CrGa2S4 (P-3m1, trigonal), (0001) plane strained biaxially by -1.5%; r2SCAN+rVV10; mean density of states in a window of roughly ±0.2 eV centred on EF: 0.509 states/eV per atom; spin polarization around the Fermi energy: 77.26 %; highest spin moment of any atom: 3.467 Bohr magnetons; energy relative to the unstrained structure: 3.728 meV/atom; mean biaxial stress (tension positive): -2.053 GPa
CuNi2PdSc4 (R-3m, rhombohedral), (10-10) plane strained biaxially by -0.5%; PBEsol; mean density of states in a window of roughly ±0.2 eV centred on EF: 0.654 states/eV per atom; energy relative to the unstrained structure: 0.445 meV/atom; mean biaxial stress (tension positive): -0.938 GPa